Calculated properties

| crystal | symmetry | method | result |
|---|---|---|---|
| Al2 Cu3 Lu1 | Cmmm, no. 65 | r2SCAN meta-GGA | mean Bader charge on lutetium atoms 1.64 e; mean Bader charge on copper atoms -1.19 e; mean Bader charge on aluminum atoms 0.96 e |
| Ir4 Si2 Sr1 | P42/mnm, no. 136 | r2SCAN meta-GGA | mean Bader charge on strontium atoms 1.35 e; mean Bader charge on iridium atoms -0.73 e; mean Bader charge on silicon atoms 0.78 e |
| Al1 Ca5 Mg2 | Pbam, no. 55 | r2SCAN meta-GGA | mean Bader charge on calcium atoms 1.16 e; mean Bader charge on magnesium atoms -1.65 e; mean Bader charge on aluminum atoms -2.52 e |
| Ag1 O8 Sc1 Se2 | C2/m, no. 12 | r2SCAN meta-GGA | mean Bader charge on silver atoms 0.79 e; mean Bader charge on scandium atoms 2.21 e; mean Bader charge on selenium atoms 3.02 e; mean Bader charge on oxygen atoms -1.13 e |
| Fe3 Ir1 | R-3m, no. 166 | r2SCAN meta-GGA | mean Bader charge on iron atoms 0.34 e; mean Bader charge on iridium atoms -1.01 e |
| Ag1 Pt12 Zn3 | P4/mmm, no. 123 | r2SCAN meta-GGA | mean Bader charge on platinum atoms -0.23 e; mean Bader charge on silver atoms 0.35 e; mean Bader charge on zinc atoms 0.82 e |
| AgZnPO4 (silver zinc phosphate) | P21, no. 4 | r2SCAN meta-GGA | mean Bader charge on silver atoms 0.73 e; mean Bader charge on zinc atoms 1.39 e; mean Bader charge on phosphorus atoms 3.87 e; mean Bader charge on oxygen atoms -1.50 e |
| Rb2Te (dirubidium telluride) | P63/mmc, no. 194 | r2SCAN+rVV10 | mean Bader charge on rubidium atoms 0.75 e; mean Bader charge on tellurium atoms -1.50 e |
| Co9 Nb2 Sc1 | R-3m, no. 166 | r2SCAN meta-GGA | mean Bader charge on scandium atoms 1.61 e; mean Bader charge on niobium atoms 0.95 e; mean Bader charge on cobalt atoms -0.39 e |
| Pt1 Zr4 | I4/mmm, no. 139 | r2SCAN meta-GGA | mean Bader charge on zirconium atoms 0.52 e; mean Bader charge on platinum atoms -1.88 e |
| Be6 Rh5 Zn1 | Immm, no. 71 | r2SCAN meta-GGA | mean Bader charge on rhodium atoms -1.88 e; mean Bader charge on beryllium atoms 1.55 e; mean Bader charge on zinc atoms 0.07 e |
| Ag2 Au1 Zn4 | Cmmm, no. 65 | r2SCAN meta-GGA | mean Bader charge on silver atoms -0.30 e; mean Bader charge on gold atoms -0.85 e; mean Bader charge on zinc atoms 0.36 e |
| Hf2 N6 Sc3 Ta1 | C2/m, no. 12 | r2SCAN meta-GGA | mean Bader charge on scandium atoms 1.77 e; mean Bader charge on hafnium atoms 2.15 e; mean Bader charge on tantalum atoms 2.04 e; mean Bader charge on nitrogen atoms -1.94 e |
| Al1 La1 | Pbcm, no. 57 | r2SCAN meta-GGA | mean Bader charge on lanthanum atoms 1.00 e; mean Bader charge on aluminum atoms -1.00 e |
| Tl3IF2 | P21/m | r2SCAN+rVV10 | mean Bader charge on thallium atoms 0.73 e; mean Bader charge on iodine atoms -0.62 e; mean Bader charge on fluorine atoms -0.79 e |
| Cs4 Mg2 Pb1 Sn1 | Amm2, no. 38 | r2SCAN meta-GGA | mean Bader charge on cesium atoms 0.66 e; mean Bader charge on magnesium atoms 1.01 e; mean Bader charge on lead atoms -2.29 e; mean Bader charge on tin atoms -2.37 e |
| C11H11ClFeSi | Cc, no. 9 | r2SCAN+rVV10 | mean Bader charge on iron atoms 0.83 e; mean Bader charge on silicon atoms 2.94 e; mean Bader charge on carbon atoms -0.35 e; mean Bader charge on hydrogen atoms 0.08 e; mean Bader charge on chlorine atoms -0.79 e |
| Ca1 F5 In1 | C2/c, no. 15 | r2SCAN meta-GGA | mean Bader charge on calcium atoms 1.72 e; mean Bader charge on indium atoms 2.22 e; mean Bader charge on fluorine atoms -0.79 e |
| Mn1 O12 Sc6 | R-3, no. 148 | r2SCAN+U | mean Bader charge on manganese atoms 2.04 e; mean Bader charge on scandium atoms 2.11 e; mean Bader charge on oxygen atoms -1.22 e |
| Nb1 Pd8 V2 | C2/m, no. 12 | r2SCAN meta-GGA | mean Bader charge on niobium atoms 1.52 e; mean Bader charge on vanadium atoms 1.18 e; mean Bader charge on palladium atoms -0.48 e |
| Ge2 La1 Pd1 | Cmcm, no. 63 | r2SCAN meta-GGA | mean Bader charge on lanthanum atoms 1.57 e; mean Bader charge on palladium atoms -0.83 e; mean Bader charge on germanium atoms -0.37 e |
| Ge2 La1 Ru1 | Pnma, no. 62 | r2SCAN meta-GGA | mean Bader charge on lanthanum atoms 1.51 e; mean Bader charge on ruthenium atoms -0.63 e; mean Bader charge on germanium atoms -0.44 e |
| B2 Fe3 Mg1 | P6422, no. 181 | r2SCAN meta-GGA | mean Bader charge on magnesium atoms 1.61 e; mean Bader charge on iron atoms -0.03 e; mean Bader charge on boron atoms -0.76 e |
| C14H15BrO3 | P21, no. 4 | r2SCAN+rVV10 | mean Bader charge on carbon atoms 0.21 e; mean Bader charge on hydrogen atoms 0.05 e; mean Bader charge on oxygen atoms -1.17 e; mean Bader charge on bromine atoms -0.19 e |